Computed values

titanium(0001) on cubic carbon(110), coincidence cell 2 / r2SCAN+rVV10 / smallest cross-interface atomic separation 1.97 Å